Sn6PbGeSi4 (C222); SOGGA; density of states within about 0.4 eV of the Fermi level: 0.080 states/eV per atom; energy of mixing from Sn3GeSi2 and Sn3PbSi2 in the I-4m2 structure: 4.321 meV/atom
BaPt4Ge12 (Im-3), substitutional Cu on the Pt site, sublattice concentration 1/8; DFT (LDA); density of states within about 0.4 eV of the Fermi level: 0.473 states/eV per atom
ScCu5 (F-43m), neutral Sc vacancy, 48-atom cell; vdW-DF3-opt1; density of states within about 0.4 eV of the Fermi level: 0.530 states/eV per atom
Cu2Sb2S5, nanosheet; N12; density of states within about 0.4 eV of the Fermi level: 0.587 states/eV per atom
La2Pd3IrSn4 (C222), substitutional Zn on the Pd site (4-fold site), sublattice concentration 1/9; optB88-vdW; density of states within about 0.4 eV of the Fermi level: 0.577 states/eV per atom
TaW3S2Se6 (Pmm2), substitutional Cl on the Se site (site 1 of 3), sublattice concentration 1/12; optB88-vdW; density of states within about 0.4 eV of the Fermi level: 0.273 states/eV per atom
CaLa2Ir (R3m), substitutional Gd on the La site (site 1 of 2), sublattice concentration 1/14; DFT (r2SCAN); density of states within about 0.4 eV of the Fermi level: 0.866 states/eV per atom; spin polarisation near the Fermi level: 8.90 %; net spin moment of the cell: 9.187 μB; largest spin moment on one atom: 7.189 μB
W4C3 (I4/mmm), substitutional Si on the C site (site 2 of 2), sublattice concentration 1/15; SG4; density of states within about 0.4 eV of the Fermi level: 0.421 states/eV per atom
WMo2O8, nanosheet; DFT (PBEsol); density of states within about 0.4 eV of the Fermi level: 0.278 states/eV per atom
Pt4SSe6Te (P1), As substituting for S, 1 in 4; GFN1-xTB (tight binding); density of states within about 0.4 eV of the Fermi level: 0.312 states/eV per atom
ordered PtSe1.8Te0.2 (P1), neutral Pt-site vacancy (site 2 of 5), 30-atom simulation cell; TASK; density of states within about 0.4 eV of the Fermi level: 0.330 states/eV per atom
Sc8AgGa2 (C2/m); HSE12; density of states within about 0.4 eV of the Fermi level: 0.645 states/eV per atom